First-principles data

At the HSE06 level, substitutional Ga on an Al site near the amorphous Al2O3/amorphous InGa3Zn2O8 interface (5.1 Å into the amorphous Al2O3 from interface 1, at a site bonded to 6 O) (remark: one site in one model; shallow levels aren't counted) shows a stable charge with the Fermi level at the VBM of amorphous InGa3Zn2O8 of 1 e and a stable charge with the Fermi level at the CBM of amorphous InGa3Zn2O8 of 0.00 e.